Calculated properties

At the r²SCAN level, hcp Y (P63/mmc) (-1.5% biaxial strain in the (11-20) plane) shows an electron-phonon coupling constant λ of 0.727 and an electrons' mean free path at 300 K of 2.015 nm. When unstrained Y (α, P63/mmc) is measured, the electron–phonon coupling constant is 0.3. According to r²SCAN, ZrMo2 Laves phase has an electron-phonon coupling constant λ of 0.293 and an electrons' mean free path at 300 K of 9.818 nm.